Simulation summary

Formula; Space group; Case; Functional; Remark; Formation energy [eV]
NbMo11Al4; #121; neutral point defect Nb_Mo (site 1 of 3), 32-atom cell, from the pure elements; r²SCAN; -; -0.12
Nb2PtPd9; #123; neutral point defect V_Nb, 24-atom cell, from the pure elements; HSE06; doubtful: it includes the strain energy of another functional's geometry; 2.89
Ca2CdSbBi; Cmc21; neutral Sb-on-Cd antisite, 30-atom cell, from the pure elements; r²SCAN; -; 1.79
HgTeCl; -; neutral Cl vacancy in a sheet, 36-atom cell, from the pure elements; SG4; doubtful: it includes the strain energy of another functional's geometry; 2.25
Mg2InGa; #123; neutral point defect V_Ga, 32-atom cell, from the pure elements; GAM; -; 1.78
Ga4N3As; #31; neutral point defect V_Ga (site 1 of 4), 32-atom cell, from the pure elements; LDA; doubtful: it includes the strain energy of another functional's geometry; 4.73
TaNbN2; #164; neutral point defect V_N, 36-atom cell, from the pure elements; PBEsol; -; 4.00
ScCu9Al2; #12; neutral point defect V_Al, 36-atom cell, from the pure elements; PBEsol; -; 2.06
Ti3Se5; #2; neutral point defect V_Ti (site 3 of 4), 32-atom cell, Ti-rich; r²SCAN; -; 3.49
Sc3InGa2N6; #38; neutral point defect V_Ga (site 2 of 2), 24-atom cell, from the pure elements; PBEsol; -; 4.75
HgIn2S4; Fd-3m; neutral S-on-Hg antisite, 28-atom cell, from the pure elements; PET-OMAD-S (machine-learned potential); -; 1.69
Sr2ZnGa2; #12; neutral point defect V_Ga (9-fold site), 30-atom cell, from the pure elements; HSE06; doubtful: it includes the strain energy of another functional's geometry; 1.10